crystal & case & functional & result \\
\hline
reactant complex (RC) of the silylation ScBr$_{3}$(g) + SiH$_{2}$Cl$_{2}$(g) → Sc(SiHCl$_{2}$)Br$_{2}$(g) + HBr(g) & spin singlet & ωB97X-D3(BJ) & r_H–Br (bond formed during the reaction) 3.18 Å; H-Br Mayer bond order (bond formed by the reaction) 0.00 \\
the transition state of the gas-phase silylation TiBr4 + SiH4 → Ti(SiH3)Br3 + HBr & singlet path & ωB97X-D3(BJ) & forming H–Br bond length 1.51 Å; Mayer bond index for the forming H-Br bond 0.67 \\